First-principles data

| formula | space group | case | functional | magnetic moment of Cd [μB] |
|---|---|---|---|---|
| Ni | Fm-3m | solute Cd on the (111) surface, unreconstructed, with the A step (close-packed, with a square microfacet), on the vicinal (557) surface with terraces 12.0 Å wide, one Cd per 7.3 Å of step, with Cd in place of a step-edge Ni atom | PBEsol | 0.0 |